First-principles data

Compound & Symmetry & System & Functional & Theoretical E$_{g}$ [eV] & experiment \\
\hline
TaPt2 & Fd-3m & on the lattice of TaCo2 & HSE06 & 0.0 & - \\
Cl$_{6}$CuNa$_{2}$Sn & R3 & at 2 GPa & LAK & 0.0 & - \\
KHgH3 & Pm-3m & - & LDA & 0.0 & - \\
N$_{8}$Ti$_{3}$Y$_{5}$ & R$\bar{3}$m & - & HISS & 0.0 & - \\
HgPb$_{5}$Se$_{3}$Te$_{3}$ & P3m1 & - & CAM-B3LYP & 2.9 & - \\
Fe2CoGe & F-43m & -2% biaxial strain in the (110) plane & MS-B86bl & 0.0 & - \\
C$_{4}$Cl$_{4}$S$_{3}$ & P$\bar{1}$ & at 3 GPa & r2SCAN+D3(BJ) & 1.7 & - \\
Br$_{6}$In$_{2}$RbY & R3 & - & HSE06 & 4.1 & - \\
Au$_{6}$CsFrSe$_{4}$ & C2/m & +1.6% biaxial strain in the (010) plane & HSE06 & 2.9 & - \\
mercury(II) sulfide & P3m1 & - & r2SCANh+SOC & 0.3 & HgS (hexagonal, P3121): band gap 2.0 eV (300 K) \\
Pb$_{2}$Po$_{2}$S$_{3}$Sb$_{2}$ & P$\bar{3}$m1 & - & N12-SX & 0.5 & - \\
Co$_{7}$Ni$_{2}$Rh & P3m1 & - & mBEEF & 0.0 & - \\